{"compound": "Pb₃S₂Se", "space_group": "I4/mmm", "system": "uniaxial strain ∥ [001]: +0.5%", "method": "DFT-r2SCAN", "length of lattice vector a [Å]": 4.274, "length of lattice vector c [Å]": 18.21, "crystal density [g/cm³]": 7.633, "⟨dNN⟩ [Å]": 2.986, "minimum distance from Se to its nearest neighbors [Å]": 3.022, "d_max from Se to its first coordination shell [Å]": 3.096}
{"compound": "BiAuCs₂I₆", "space_group": "P4/mmm", "method": "DFT-PBEsol", "remark": "doubtful", "average DOS within approximately ±0.2 eV of the Fermi level [states/eV per atom]": 0.200}
{"compound": "PtPd2Ni3Si3", "space_group": "Amm2", "method": "DFT-PBE", "cell volume per atom [A^3/atom]": 12.8}
{"compound": "MnS", "space_group": "P6₃/mmc", "method": "HSE03", "net spin moment [μB/atom]": 0.00}
{"compound": "SiSn", "space_group": "P63mc", "method": "DFT (LDA)", "K0 [GPa]": 66}
{"compound": "ordered CsPbCl₁.₅I₁.₅", "space_group": "P4̄m2", "method": "DFT-PBE", "lowest optical-branch frequency at the BZ center (negative for an imaginary mode) [cm⁻¹]": -84.64, "average high-frequency dielectric constant": 4.537, "directionally averaged long-wavelength refractive index": 2.130}
{"compound": "ZrSc₂MgO₆", "space_group": "P4/mmm", "method": "PBE0", "theoretical minimum vertical band gap [eV]": 1.220}
{"compound": "ordered In₀.₅Ga₀.₂₅Al₀.₂₅N", "space_group": "I4̄", "system": "(001) biaxial strain, ε∥ = +3%, ε⊥ = 0", "method": "DFT-PBEsol", "remark": "doubtful", "average high-frequency dielectric constant": 7.725, "directionally averaged long-wavelength refractive index": 2.780}
{"compound": "HfI₄", "space_group": "P2/c", "method": "PBE+D3(BJ)", "theoretical minimum vertical band gap [eV]": 2.073}
{"compound": "YCoNi4", "space_group": "Cmmm", "method": "MACE-MPA-0 (machine-learned potential)", "formation energy per atom [eV atom⁻¹]": -0.26}
{"compound": "ordered Sc₀.₅Ga₀.₅N", "space_group": "P3m1", "method": "DFT-PBEsol", "effective mass of electrons [m_0]": 0.26}
{"compound": "Ni₂PdPt", "space_group": "I4/mmm", "system": "using the CoPdNi₂ cell parameters", "method": "DFT-PBE", "average DOS within approximately ±0.2 eV of the Fermi level [states/eV per atom]": 1.420, "average vF [10⁵ m/s]": 2.848, "spin polarisation near the Fermi level [%]": -57.62, "maximum local spin moment [μ_B]": 0.688, "direction-averaged Drude plasma frequency [eV]": 6.500, "ab-plane unscreened plasma frequency [eV]": 6.819}